Within r2SCAN+U, trigonal Ba₃NiO₉Ta₂ (space group P3̄m1, No. 164) (temperature: 600 K) is found to have a 100 × F_cubic/F_harmonic at classical thermal displacements of 20, a percent 4-phonon contribution to τ⁻¹ of heat-carrying phonons of 11 and an off-diagonal contribution to lattice thermal conductivity in percent of 17.
Cu3Au-type Pt₃V was studied in DFT (r2SCAN), where its orientation-averaged linear expansion coefficient α(300 K) equals 8.8 10⁻⁶/K, its linear thermal expansivity α averaged over the range 300–1000 K equals 9.1 10⁻⁶/K, its αL (full QHA, 300 K) equals 9.3 10⁻⁶/K, its Grüneisen parameter γ at room temperature equals 2.37, its thermal pressure coefficient at room temperature equals 6.5 MPa/K and its ΔVZP/V_static equals 0.28 % of volume.
Within HSE06 + SOC, mobile holes (h⁺) in hexagonal BO₃SbSr₃ (space group P6₃/mmc, No. 194) is found to have a peak relaxation-time-normalized power factor at room temperature of 12 ×10¹⁰ W/(m K² s), a peak relaxation-time-normalized power factor at 600 K of 26 ×10¹⁰ W/(m K² s) and a peak relaxation-time-normalized power factor at 900 K of 35 ×10¹⁰ W/(m K² s).
Within HSE06 + SOC, rhombohedral AgBiTe₂ (space group R3̄m, No. 166) is found to have a S (undoped, τ ∝ 1/DOS, 300 K) of -16 uV/K, a S (undoped, τ ∝ 1/DOS, 600 K) of -53 uV/K and a S (undoped, τ ∝ 1/DOS, 900 K) of -45 uV/K.